First-principles data

amorphous MoO3 with 4.1 OH per nm² (a model of molybdenum's native oxide), Hf(NO3)4 adsorbed, 1.46 nm² cell; r²SCAN+rVV10 (remark: one patch of a glass that a learned potential made); minimum Hf(molecule)–O(surface) distance: 2.19 Å; minimum O(molecule)–H(surface) distance: 1.93 Å; maximum fractional increase in the molecule's Hf-O bond length upon adsorption: 5 %; net Bader charge of the adsorbed molecule: -0.05 e